Computed values

When a (100)-oriented film of RuAl$_8$ (parent-cubic {110} orientation, thickness of about 13 Å, with replacement of the outermost aluminum by cobalt) is calculated with N12, the density of states within about 0.2 eV of the Fermi level is 0.748 states/eV per atom, the spin polarisation near the Fermi level is -6.03 % and the largest spin moment on one atom is 0.528 μB.

We ran LDA on Ca$_2$Au$_2$Zn (P4/mbm, No. 127) and found that its density of states within about 0.2 eV of the Fermi level is 0.542 states/eV per atom.

We ran r2SCAN on the (11$\bar{2}$0) TiNbAlN surface (P$\bar{6}$m2, No. 187) (film thickness 4.5 Å) and found that its density of states within about 0.2 eV of the Fermi level is 0.617 states/eV per atom.

When Ti$_4$In (Immm, No. 71) is calculated with r²SCAN+SOC, the density of states within about 0.2 eV of the Fermi level is 1.023 states/eV per atom.

We ran r2SCAN on the (11$\bar{2}$0) Ti$_2$TaMo$_3$ surface (P3m1, No. 156) (film thickness 4.5 Å) and found that its density of states within about 0.2 eV of the Fermi level is 1.653 states/eV per atom.

We ran r²SCAN+rVV10 on the (10$\bar{1}$1) Sr$_6$Pt$_2$Au surface (P$\bar{3}$1m, No. 162) (film thickness 9.5 Å) and found that its density of states within about 0.2 eV of the Fermi level is 0.542 states/eV per atom.

When the (100) surface of Pt3Cu4 (I4/mmm) (6.8 Å film) is calculated with BEEF-vdW, the density of states within about 0.2 eV of the Fermi level is 0.615 states/eV per atom.

When the (001) CoNi$_2$ surface (C2/c, No. 15) (film thickness 12.0 Å) is calculated with HSE06, the density of states within about 0.2 eV of the Fermi level is 0.270 states/eV per atom, the spin polarisation near the Fermi level is -8.87 % and the largest spin moment on one atom is 2.124 μB.

We ran PBEsol on the (100) ordered PtGe$_{0.5}$Sn$_{0.5}$ surface (Pmmn, No. 59) (film thickness 11.9 Å) (remark: doubtful) and found that its density of states within about 0.2 eV of the Fermi level is 0.360 states/eV per atom.

When LaMnRuP$_2$ (I$\bar{4}$m2, No. 119) is calculated with PBEsol+SOC, the density of states within about 0.2 eV of the Fermi level is 0.607 states/eV per atom.

We ran SG4 on the (101) Sc$_5$PtAu$_4$ surface (P4/mmm, No. 123) (film thickness 13.2 Å) and found that its density of states within about 0.2 eV of the Fermi level is 0.743 states/eV per atom.

When the (001) ScZr$_2$Bi surface (Cmcm, No. 63) (film thickness 8.5 Å) is calculated with r²SCAN+SOC, the density of states within about 0.2 eV of the Fermi level is 1.085 states/eV per atom.